Simulation summary

| formula | symmetry | method | result |
|---|---|---|---|
| Na8As2S | C2/m | r²SCAN | average electron effective mass 0.15 m₀ |
| IO2Rb5 | No. 63 | r²SCAN+rVV10 | E_form -1.23 eV/atom |
| La12ScSn3 | No. 123 | r²SCAN | bulk modulus K 38 GPa |
| C3N3OTl | No. 15 | r²SCAN | E_form 0.27 eV/atom |